Relaxed structures from a DFT study of interstitial O near the interface of Al2O3 on Si(001)

They can include metastable forms and reference structures, such as a clean host or a free molecule. Learned potentials proposed many of the starting structures, and made any amorphous part.

A periodic cell (Al54H4O94Si104), relaxed in HSE06:
256
Lattice="10.8885 0 0 0 10.8885 0 0.0498 0.3116 31.9149" pbc="T T T"
O 1.495 4.436 0.017
O 4.025 7.037 0.207
Si 2.783 3.492 0.364
Si 8.374 2.574 0.542
Si 0.228 5.378 0.53
Si 5.982 10.425 0.492
Si 5.166 5.925 0.586
Si 10.633 0.387 0.703
O 2.258 1.998 0.736
Si 7.697 8.749 0.65
Si 3.006 8.166 0.798
Si 6.864 1.33 1.835
Si 9.584 4.167 1.851
Si 1.355 6.943 1.916
Si 6.825 6.976 1.878
Si 9.446 9.653 1.886
Si 1.389 1.381 2.011
Si 4.139 4.358 2.008
Si 4.288 9.662 1.995
Si 5.509 2.813 3.155
Si 8.223 5.572 3.173
Si 0.004 8.321 3.223
Si 2.84 0.089 3.303
Si 8.204 0.133 3.345
Si 0.06 2.872 3.289
Si 2.715 5.63 3.349
Si 5.536 8.267 3.378
Si 6.859 4.196 4.543
Si 4.157 1.517 4.617
Si 9.55 6.94 4.593
Si 1.405 9.641 4.612
Si 9.598 1.5 4.651
Si 1.395 4.229 4.675
Si 4.113 6.949 4.689
Si 6.879 9.641 4.712
Si 0.069 0.129 5.981
Si 5.497 0.15 6.006
Si 2.777 2.854 5.989
Si 8.214 2.876 5.967
Si 5.504 5.547 5.954
Si 0.029 5.602 5.992
Si 2.752 8.308 6.014
Si 8.236 8.276 6.026
Si 4.143 4.216 7.332
Si 9.563 4.231 7.347
Si 6.846 6.911 7.348
Si 9.606 9.662 7.348
Si 1.416 1.488 7.353
Si 6.869 1.511 7.355
Si 1.403 6.946 7.368
Si 4.117 9.674 7.357
Si 2.76 0.129 8.723
Si 8.242 0.137 8.7
Si 0.037 2.854 8.697
Si 5.493 2.874 8.7
Si 2.788 5.575 8.696
Si 8.214 5.579 8.72
Si 0.06 8.32 8.719
Si 5.486 8.294 8.697
Si 4.132 1.503 10.04
Si 1.41 4.218 10.039
Si 6.872 9.657 10.043
Si 9.578 1.496 10.096
Si 6.855 4.22 10.075
Si 4.141 6.93 10.078
Si 9.573 6.973 10.056
Si 1.401 9.665 10.105
Si 5.53 0.168 11.367
Si 2.753 2.837 11.391
Si 8.184 2.848 11.446
Si 0.054 5.606 11.372
Si 5.543 5.603 11.448
Si 2.767 8.283 11.43
Si 8.217 8.311 11.441
Si 0.037 0.132 11.483
Si 4.166 4.169 12.697
Si 9.549 4.284 12.709
Si 4.191 9.679 12.676
Si 1.411 1.511 12.817
Si 6.835 1.475 12.84
Si 1.387 6.923 12.789
Si 6.91 6.958 12.859
Si 9.525 9.674 12.854
Si 2.827 5.51 14.015
Si 10.848 2.934 14.061
Si 5.535 8.415 14.105
Si 2.865 10.986 14.064
Si 5.453 2.854 14.167
Si 8.285 5.565 14.227
Si 10.881 8.267 14.166
Si 8.155 0.14 14.277
Si 4.157 6.964 15.264
Si 1.443 4.184 15.368
Si 1.443 9.667 15.36
Si 9.501 1.652 15.521
Si 6.838 4.188 15.528
Si 4.104 1.469 15.562
Si 9.603 6.938 15.687
Si 6.772 9.68 15.719
Si 0.467 0.598 16.404
Si 2.158 2.276 16.572
Si 5.704 5.897 16.639
Si 2.674 8.131 16.613
Si 0.52 5.8 16.762
Si 7.955 2.724 17.045
Si 7.98 8.101 17.03
Si 5.6 0.432 17.096
O 1.572 7.013 17.142
O 6.865 6.901 17.271
O 6.97 1.38 17.509
H 0.152 0.302 17.829
H 4.93 5.34 17.764
O 3.586 8.715 17.794
O 2.185 2.349 18.233
O 0.436 5.041 18.211
O 8.518 8.755 18.397
O 8.28 3.354 18.469
O 5.195 0.379 18.727
Al 1.616 0.852 19.3
Al 1.066 3.624 19.254
O 1.495 10.032 19.284
Al 7.022 0.889 19.417
Al 3.735 8.266 19.451
O 8.778 0.612 19.614
O 2.5 4.67 19.6
O 5.439 7.622 19.582
O 0.344 2.049 19.685
O 5.405 4.708 19.829
Al 1.161 6.044 19.763
O 7.915 5.62 19.866
Al 8.641 9.636 19.939
Al 6.251 6.16 20.029
O 2.246 7.476 19.995
Al 7.636 3.78 20.146
O 10.691 7.199 20.108
O 6.581 2.304 20.313
O 6.902 10.163 20.311
Al 4.447 0.199 20.415
Al 0.856 8.784 20.358
O 2.901 1.042 20.517
Al 9.834 1.599 20.636
Al 3.9 4.429 20.586
O 0.286 4.665 20.581
Al 9.115 6.641 20.714
O 4.294 9.393 20.698
O 10.17 9.629 20.8
Al 6.037 8.698 20.979
O 8.078 8.115 21.094
O 9.066 3.129 21.16
O 4.134 3.031 21.625
O 6.094 6.65 21.768
O 5.232 0.735 21.917
O 10.625 0.933 22.048
O 3.409 5.496 22.016
Al 2.833 1.887 22.079
Al 5.85 2.507 22.061
O 6.932 4.066 22.051
Al 10.436 4.44 22.146
O 1.366 9.21 22.111
O 9.085 5.687 22.232
O 1.551 3.102 22.402
Al 10.628 10.036 22.517
Al 4.649 6.491 22.743
O 6.237 9.147 22.751
O 7.35 1.687 22.917
Al 8.2 8.463 22.908
Al 6.672 10.941 22.907
Al 8.327 3.124 22.971
Al 2.179 4.64 22.989
O 0.724 5.598 23.05
Al 7.227 5.575 23.095
O 3.974 7.994 23.243
O 9.99 8.299 23.186
O 8.391 10.254 23.184
O 2.186 0.88 23.356
O 10.074 3.17 23.433
Al 2.408 8.777 23.412
Al 0.451 1.816 23.505
Al 10.901 6.983 23.94
O 7.646 7.136 23.943
O 5.263 2.747 23.954
O 5.491 5.585 23.961
O 7.953 4.346 24.316
Al 4.961 9.191 24.277
O 10.774 10.813 24.255
O 2.992 4.168 24.465
O 5.701 10.841 24.487
O 1.462 7.829 24.566
Al 4.764 4.23 24.7
O 3.161 9.736 24.76
Al 9.134 10.52 24.804
Al 2.099 0.438 25.136
Al 5.061 1.443 25.083
O 1.044 2.08 25.292
O 10.262 6.111 25.338
Al 8.875 5.037 25.612
Al 7.359 7.671 25.622
O 5.669 8.276 25.627
O 8.432 9.088 25.569
O 3.437 1.57 25.697
Al 2.346 3.137 25.851
O 8.456 0.656 26.084
Al 2.013 8.476 26.182
O 5.886 2.103 26.523
O 4.567 4.439 26.472
O 7.754 6.116 26.457
O 1.468 10.221 26.546
O 1.88 4.902 26.635
O 9.896 4.198 26.834
O 3.466 7.478 26.778
Al 0.295 5.737 26.883
Al 7.352 1.441 27.148
Al 3.441 5.75 27.056
O 0.764 7.511 27.102
Al 8.126 9.825 27.22
Al 5.195 8.163 27.422
O 7.224 8.326 27.599
O 2.854 2.972 27.713
Al 4.807 2.976 27.668
O 9.812 9.774 27.692
Al 9.728 2.943 28.04
Al 0.487 10.698 28
O 8 2.667 28.186
Al 7.616 6.645 28.175
Al 10.535 8.239 28.245
O 7.026 10.945 28.16
O 5.685 6.615 28.304
O 4.7 9.484 28.378
O 10.643 1.458 28.459
O 9.402 7.008 28.608
O 0.504 5.322 28.671
O 4.558 1.487 28.804
Al 1.926 4.307 28.758
O 3.356 5.364 28.837
O 5.667 3.879 28.949
Al 2.84 1.732 28.994
O 2.025 11.143 29.025
Al 5.469 10.819 29.105
O 8.011 5.266 29.285
O 0.595 9.213 29.29
Al 7.338 3.684 29.527
Al 5.029 5.469 29.45
Al 9.835 5.481 29.622
O 9.957 3.553 29.707
O 1.692 2.852 29.853
Al 0.055 2.127 30.201
Al 1.547 10.115 30.361
O 5.688 10.912 30.842
O 0.493 0.495 31.101
H 3.677 3.674 31.068
O 5.586 5.623 31.062
O 7.558 3.185 31.151
O 10.322 6.145 31.162
H 8.182 8.673 31.191
O 2.471 9.352 31.509
O 9.786 1.968 31.907

A periodic cell (Al54H4O94Si104, charge -1, net moment 1 μB), relaxed in HSE06:
256
Lattice="10.8885 0 0 0 10.8885 0 0.0498 0.3116 31.9149" pbc="T T T"
O 9.683 1.674 0.003
Si 2.817 3.363 -0.001
O 3.984 6.974 0.203
O 1.241 3.845 0.312
Si 8.304 2.545 0.548
Si 5.965 10.342 0.482
Si 0.203 5.114 0.596
Si 5.136 5.859 0.559
Si 10.674 0.48 0.695
Si 7.711 8.699 0.674
Si 2.947 8.089 0.788
Si 6.831 1.249 1.824
Si 4.078 4.139 1.842
Si 9.466 4.105 1.928
Si 1.343 6.782 1.883
Si 6.777 6.935 1.892
Si 9.5 9.652 1.853
Si 4.243 9.598 1.971
Si 1.347 1.459 2.109
Si 5.479 2.739 3.123
Si 8.148 5.541 3.214
Si 10.891 8.229 3.168
Si 2.814 0.064 3.264
Si 8.197 0.067 3.325
Si 2.729 5.471 3.268
Si 10.842 2.83 3.371
Si 5.488 8.221 3.38
Si 6.8 4.13 4.546
Si 4.134 1.462 4.604
Si 4.078 6.841 4.642
Si 9.527 6.903 4.583
Si 1.386 9.575 4.561
Si 9.528 1.428 4.695
Si 1.369 4.178 4.671
Si 6.854 9.59 4.697
Si 5.473 0.098 5.995
Si 2.749 2.796 5.98
Si 8.154 2.822 5.984
Si 5.466 5.487 5.955
Si 0.009 5.564 5.981
Si 2.727 8.229 5.968
Si 8.212 8.231 6.019
Si 0.049 10.942 5.962
Si 1.391 1.424 7.337
Si 4.105 4.162 7.333
Si 9.537 4.182 7.33
Si 6.823 6.857 7.335
Si 4.092 9.602 7.325
Si 9.581 9.611 7.347
Si 6.823 1.46 7.369
Si 1.376 6.905 7.36
Si 8.219 0.094 8.697
Si 0.015 2.803 8.68
Si 5.457 2.831 8.708
Si 2.76 5.533 8.691
Si 8.195 5.532 8.71
Si 5.466 8.245 8.683
Si 0.037 8.276 8.718
Si 2.743 10.956 8.702
Si 4.102 1.45 10.034
Si 1.384 4.173 10.03
Si 6.849 9.612 10.036
Si 9.557 1.457 10.09
Si 6.834 4.179 10.07
Si 4.12 6.888 10.07
Si 9.551 6.928 10.052
Si 1.381 9.624 10.1
Si 5.512 0.128 11.363
Si 2.73 2.796 11.383
Si 8.167 2.813 11.441
Si 0.035 5.566 11.368
Si 5.526 5.568 11.444
Si 2.752 8.246 11.425
Si 8.2 8.274 11.436
Si 0.021 10.986 11.478
Si 4.148 4.132 12.688
Si 9.531 4.25 12.707
Si 4.174 9.644 12.676
Si 6.818 1.44 12.835
Si 1.393 1.479 12.816
Si 1.372 6.888 12.783
Si 9.508 9.641 12.849
Si 6.893 6.927 12.857
Si 2.816 5.479 14.01
Si 10.835 2.906 14.06
Si 5.525 8.39 14.108
Si 2.853 10.96 14.063
Si 5.44 2.827 14.162
Si 8.273 5.54 14.225
Si 10.872 8.241 14.161
Si 8.143 11.002 14.276
Si 4.147 6.935 15.261
Si 1.429 4.16 15.367
Si 1.43 9.645 15.36
Si 9.491 1.627 15.522
Si 6.826 4.165 15.523
Si 4.093 1.445 15.562
Si 9.592 6.918 15.683
Si 6.759 9.663 15.725
Si 0.456 0.576 16.413
Si 2.149 2.258 16.575
Si 5.699 5.876 16.639
Si 2.67 8.113 16.607
Si 0.513 5.785 16.759
Si 7.951 2.714 17.044
Si 7.975 8.086 17.03
Si 5.594 0.425 17.108
O 1.566 6.999 17.139
O 6.862 6.881 17.266
O 6.968 1.372 17.514
H 0.137 0.279 17.835
H 4.928 5.32 17.766
O 3.589 8.701 17.78
O 2.196 2.348 18.233
O 0.433 5.035 18.209
O 8.525 8.748 18.389
O 8.284 3.363 18.457
O 5.183 0.389 18.735
Al 1.627 0.865 19.313
Al 1.066 3.637 19.26
O 1.523 10.044 19.277
Al 7.027 0.898 19.429
Al 3.75 8.277 19.446
O 8.785 0.624 19.617
O 2.502 4.681 19.602
O 5.456 7.641 19.567
O 0.347 2.059 19.675
O 5.395 4.74 19.829
Al 1.17 6.058 19.766
O 7.927 5.633 19.866
Al 8.654 9.639 19.934
Al 6.261 6.177 20.03
O 2.26 7.487 19.991
O 10.706 7.217 20.104
Al 7.662 3.793 20.15
O 6.592 2.328 20.306
O 6.913 10.16 20.289
Al 4.444 0.212 20.428
Al 0.875 8.802 20.36
O 2.9 1.058 20.537
Al 9.845 1.608 20.641
Al 3.9 4.452 20.597
O 0.284 4.685 20.578
Al 9.134 6.647 20.72
O 4.303 9.402 20.697
O 10.191 9.654 20.787
Al 6.048 8.706 20.982
O 8.105 8.128 21.094
O 9.081 3.138 21.158
O 4.143 3.046 21.62
O 6.1 6.692 21.761
O 5.263 0.751 21.903
O 10.661 0.957 22.041
O 6.95 4.094 22.043
O 3.421 5.516 22.027
Al 2.827 1.926 22.089
Al 5.864 2.531 22.063
O 1.387 9.242 22.106
Al 10.478 4.455 22.165
O 9.11 5.694 22.233
O 1.555 3.15 22.4
Al 10.643 10.065 22.513
Al 4.662 6.516 22.748
O 6.261 9.174 22.744
O 7.373 1.713 22.905
Al 8.222 8.49 22.91
Al 6.696 10.967 22.906
Al 8.346 3.153 22.971
Al 2.201 4.666 23.024
O 0.751 5.636 23.052
Al 7.246 5.6 23.105
O 3.992 8.022 23.24
O 10.014 8.328 23.169
O 8.415 10.283 23.172
O 2.201 0.922 23.372
O 10.092 3.181 23.441
Al 2.435 8.825 23.414
Al 0.464 1.818 23.546
O 5.286 2.77 23.937
O 5.512 5.599 23.948
Al 0.042 7.027 23.941
O 7.672 7.163 23.946
O 10.78 10.865 24.246
O 7.972 4.376 24.314
Al 4.986 9.225 24.274
O 3.009 4.185 24.489
O 5.735 10.873 24.479
O 1.479 7.889 24.567
Al 4.785 4.246 24.705
O 3.207 9.793 24.733
Al 9.147 10.57 24.802
Al 5.104 1.477 25.088
Al 2.165 0.485 25.166
O 1.092 2.104 25.326
O 10.288 6.146 25.324
Al 8.896 5.072 25.611
Al 7.405 7.719 25.637
O 5.707 8.304 25.605
O 8.489 9.125 25.561
O 3.486 1.614 25.707
Al 2.405 3.144 25.936
O 8.464 0.701 26.071
Al 2.028 8.516 26.2
O 5.906 2.137 26.519
O 4.594 4.467 26.457
O 7.812 6.17 26.47
O 1.538 10.273 26.559
O 1.897 4.91 26.662
O 3.489 7.514 26.719
O 9.919 4.223 26.801
Al 0.309 5.78 26.871
Al 3.488 5.788 27.016
O 0.772 7.558 27.098
Al 7.359 1.469 27.155
Al 8.192 9.873 27.229
Al 5.222 8.2 27.394
O 7.266 8.377 27.569
Al 4.811 2.956 27.716
O 9.878 9.843 27.697
O 2.952 3.013 27.831
Al 9.717 2.983 28.016
Al 0.593 10.805 28.03
O 7.986 2.726 28.154
Al 7.651 6.715 28.194
O 7.072 10.966 28.163
O 5.72 6.673 28.282
Al 10.588 8.318 28.278
O 4.716 9.524 28.325
O 10.621 1.504 28.449
O 0.479 5.392 28.636
Al 1.939 4.391 28.667
O 9.419 7.126 28.708
O 4.655 1.512 28.847
O 3.365 5.49 28.777
O 5.678 3.941 28.943
O 2.098 0.453 29.118
Al 5.491 10.84 29.089
O 0.719 9.318 29.248
O 8.027 5.329 29.275
Al 5.031 5.526 29.423
Al 2.998 1.912 29.49
Al 7.357 3.738 29.525
Al 9.846 5.513 29.625
O 9.852 3.595 29.687
O 1.526 3.066 29.772
Al 10.911 2.215 30.166
Al 1.617 10.23 30.378
O 5.722 10.789 30.827
H 3.27 4.726 30.945
O 5.66 5.698 31.016
O 0.502 0.585 31.096
O 7.512 3.22 31.16
O 10.423 5.991 31.199
H 8.171 8.594 31.216
O 3.288 2.246 31.273
O 2.383 9.316 31.545

A periodic cell (Al54H4O94Si104, charge -2), relaxed in HSE06:
256
Lattice="10.8885 0 0 0 10.8885 0 0.0498 0.3116 31.9149" pbc="T T T"
Si 2.655 3.091 0.101
O 1.25 4.069 0.204
O 3.974 6.976 0.201
Si 8.307 2.546 0.545
Si 5.126 5.859 0.541
Si 5.966 10.344 0.472
Si 0.158 5.216 0.568
Si 10.696 0.469 0.735
Si 7.718 8.71 0.681
Si 2.952 8.097 0.795
Si 4.049 4.139 1.749
Si 6.822 1.258 1.818
Si 1.496 1.622 1.851
Si 9.473 4.121 1.905
Si 1.32 6.829 1.89
Si 6.771 6.94 1.877
Si 9.486 9.668 1.88
Si 4.238 9.624 1.965
Si 5.451 2.766 3.081
Si 2.761 0.127 3.175
Si 2.719 5.468 3.221
Si 8.142 5.544 3.196
Si 10.881 8.26 3.188
Si 8.177 0.082 3.333
Si 10.891 2.796 3.267
Si 5.482 8.234 3.362
Si 6.785 4.14 4.519
Si 1.395 9.625 4.53
Si 4.112 1.468 4.556
Si 9.549 1.461 4.644
Si 1.354 4.17 4.619
Si 4.064 6.847 4.607
Si 9.518 6.908 4.572
Si 6.84 9.598 4.693
Si 0.043 0.079 5.938
Si 2.743 2.809 5.944
Si 8.161 2.836 5.945
Si 5.456 5.501 5.93
Si 2.722 8.253 5.93
Si 5.454 0.118 5.968
Si 0.01 5.563 5.95
Si 8.206 8.241 6.007
Si 1.388 1.443 7.315
Si 6.823 1.475 7.334
Si 4.098 4.173 7.307
Si 9.534 4.195 7.308
Si 1.375 6.919 7.325
Si 6.814 6.867 7.319
Si 4.086 9.616 7.304
Si 9.581 9.628 7.324
Si 8.215 0.108 8.674
Si 0.013 2.819 8.663
Si 5.458 2.844 8.682
Si 2.757 5.549 8.666
Si 8.193 5.545 8.692
Si 0.037 8.287 8.693
Si 5.462 8.261 8.667
Si 2.737 10.971 8.683
Si 4.103 1.463 10.014
Si 1.383 4.19 10.013
Si 9.551 6.942 10.033
Si 6.849 9.627 10.02
Si 9.554 1.47 10.073
Si 6.832 4.19 10.053
Si 4.117 6.901 10.054
Si 1.379 9.635 10.082
Si 5.511 0.142 11.35
Si 2.732 2.811 11.367
Si 8.165 2.825 11.429
Si 0.035 5.581 11.355
Si 5.526 5.581 11.43
Si 2.752 8.26 11.412
Si 8.201 8.288 11.422
Si 0.02 10.998 11.463
Si 4.15 4.144 12.68
Si 9.532 4.262 12.697
Si 4.175 9.658 12.668
Si 1.395 1.492 12.802
Si 6.818 1.453 12.827
Si 1.373 6.901 12.773
Si 6.895 6.94 12.846
Si 9.51 9.654 12.84
Si 2.819 5.492 14.002
Si 10.836 2.917 14.052
Si 5.529 8.404 14.101
Si 2.857 10.976 14.056
Si 5.443 2.839 14.16
Si 8.275 5.551 14.217
Si 10.877 8.256 14.154
Si 8.144 11.015 14.27
Si 4.154 6.946 15.255
Si 1.432 4.17 15.36
Si 1.438 9.659 15.356
Si 9.494 1.637 15.518
Si 6.832 4.174 15.524
Si 4.096 1.458 15.565
Si 9.596 6.931 15.675
Si 6.761 9.677 15.725
Si 0.459 0.587 16.413
Si 2.15 2.271 16.581
Si 5.705 5.888 16.638
Si 2.681 8.126 16.605
Si 0.52 5.799 16.75
Si 7.982 8.099 17.029
Si 5.596 0.438 17.119
Si 7.958 2.72 17.051
O 1.571 7.014 17.128
O 6.868 6.895 17.261
O 6.972 1.381 17.525
H 0.136 0.284 17.833
H 4.934 5.334 17.766
O 3.597 8.705 17.786
O 2.195 2.363 18.239
O 0.445 5.051 18.199
O 8.536 8.757 18.388
O 8.302 3.368 18.463
O 5.182 0.401 18.747
Al 1.634 0.885 19.325
Al 1.047 3.656 19.273
O 1.528 10.065 19.286
Al 7.031 0.897 19.447
Al 3.762 8.281 19.453
O 8.789 0.623 19.632
O 2.483 4.691 19.633
O 5.465 7.643 19.583
O 0.344 2.069 19.679
O 5.379 4.757 19.831
Al 1.164 6.077 19.769
O 7.931 5.629 19.883
Al 8.66 9.63 19.945
O 2.263 7.502 19.99
Al 6.266 6.177 20.058
O 10.709 7.24 20.109
Al 7.687 3.789 20.165
O 6.602 2.338 20.311
O 6.92 10.149 20.285
Al 4.439 0.224 20.448
Al 0.885 8.82 20.372
O 2.898 1.076 20.56
Al 3.896 4.467 20.614
O 0.232 4.72 20.557
Al 9.855 1.598 20.659
Al 9.154 6.629 20.743
O 4.305 9.411 20.704
O 10.198 9.664 20.799
Al 6.052 8.71 20.999
O 8.123 8.121 21.108
O 9.095 3.127 21.174
O 4.148 3.06 21.637
O 6.105 6.698 21.782
O 5.288 0.754 21.904
O 3.432 5.546 22.03
O 10.685 0.958 22.053
Al 2.796 1.979 22.096
Al 5.871 2.535 22.082
O 6.959 4.095 22.054
O 1.4 9.263 22.12
Al 10.52 4.437 22.18
O 1.527 3.218 22.329
O 9.124 5.673 22.251
Al 10.644 10.066 22.528
Al 4.677 6.521 22.781
O 6.268 9.186 22.757
O 7.393 1.716 22.909
Al 8.238 8.487 22.927
Al 6.707 10.976 22.923
Al 8.364 3.156 22.983
Al 2.21 4.693 23.017
Al 7.261 5.59 23.13
O 0.761 5.658 23.061
O 10.03 8.327 23.19
O 8.433 10.286 23.159
O 4 8.026 23.265
O 2.199 1.001 23.411
Al 2.448 8.847 23.434
O 10.108 3.17 23.464
Al 0.446 1.793 23.6
O 7.677 7.159 23.949
O 5.306 2.754 23.954
O 5.519 5.579 23.97
Al 0.055 7.029 23.988
O 7.997 4.366 24.327
Al 4.998 9.242 24.288
O 10.772 10.882 24.258
O 3.026 4.117 24.423
O 5.752 10.889 24.499
O 1.49 7.92 24.588
Al 4.775 4.225 24.719
O 3.24 9.855 24.701
Al 9.139 10.578 24.805
Al 5.102 1.484 25.128
Al 2.193 0.515 25.213
O 1.091 2.107 25.376
O 10.3 6.147 25.365
O 8.469 9.131 25.535
Al 8.921 5.065 25.63
Al 7.409 7.706 25.648
O 5.715 8.301 25.608
O 3.489 1.662 25.796
Al 2.38 3.215 25.96
O 8.471 0.707 26.072
Al 2.031 8.479 26.239
O 7.788 6.133 26.448
O 5.91 2.145 26.544
O 4.499 4.409 26.469
O 1.884 4.94 26.487
O 1.557 10.247 26.563
O 3.5 7.482 26.71
O 9.933 4.228 26.849
Al 0.344 5.707 26.943
Al 3.386 5.748 27.04
O 0.82 7.498 27.134
Al 7.36 1.462 27.165
Al 8.198 9.853 27.221
Al 5.204 8.145 27.383
O 7.316 8.341 27.56
O 9.891 9.792 27.659
Al 4.76 2.922 27.751
Al 9.738 2.955 28.034
O 2.917 3.084 28.037
Al 0.592 10.766 28.041
O 8 2.713 28.156
Al 7.663 6.667 28.173
O 7.079 10.94 28.15
O 5.755 6.648 28.265
Al 10.595 8.27 28.256
O 4.732 9.476 28.316
O 10.583 1.447 28.468
O 9.479 7.005 28.596
O 0.592 5.284 28.721
O 4.632 1.44 28.808
O 3.367 5.568 28.806
O 5.672 3.917 28.939
O 2.075 0.383 29.118
Al 5.497 10.797 29.078
Al 2.054 4.368 29.18
O 8.025 5.31 29.285
O 0.693 9.263 29.251
Al 5.045 5.519 29.406
Al 2.993 1.822 29.538
Al 7.352 3.72 29.523
Al 9.865 5.46 29.622
O 9.837 3.563 29.702
O 1.46 2.885 29.984
Al 10.804 2.11 30.221
Al 1.572 10.181 30.39
H 3.164 4.388 30.813
O 5.754 10.762 30.809
O 5.652 5.704 30.999
O 0.398 0.458 31.1
O 7.505 3.196 31.155
O 10.334 6.076 31.182
H 8.193 8.612 31.225
O 3.381 2.085 31.275
O 2.396 9.3 31.534
O 9.728 1.964 31.911
